| compound | space group | theory | bulk modulus [GPa] |
|---|---|---|---|
| Hf-Mn compound HfMn | Pm-3m, no. 221 | MACE-MPA-0 (machine-learned potential) | 127 |
| Pt-Au compound Pt3Au | Pm-3m, no. 221 | AM05 | 249 |